Calculated properties

L12 Au3Cu by r²SCAN → bulk elastic modulus 155 GPa
rhombohedral Cs2PtI6O18 [R-3, rhombohedral] by HSE06 → calculated direct gap Eg^dir 4.04 eV
BiGeTe3 [R-3] by r2SCAN+rVV10 → density 6.51 g/cm³, energy above the lowest-energy combination of other phases -30 meV/atom, cohesion energy 3.02 eV atom⁻¹
orthorhombic Ir7Cr3 [Amm2, orthorhombic] by r²SCAN → mean atomic volume 13.7 A^3/atom
rhombohedral TbTlTe2 [R-3m, rhombohedral] by HSE06 (remark: 4f levels left out) → calculated direct gap Eg^dir 1.90 eV
orthorhombic CuNi3Dy3 [Cmcm, orthorhombic] by r²SCAN → modulus of rigidity 22 GPa, Young's modulus 61 GPa
monoclinic V2In2O7 [C2/m, monoclinic] by HSE06 → calculated Eg 1.28 eV
monoclinic Bi2SrO4 [C2/m, monoclinic] by r²SCAN → density 7.11 g/cm³, cohesion energy 4.39 eV atom⁻¹; vs experimental value: density 7.392 g/cm³ (from XRD lattice parameters)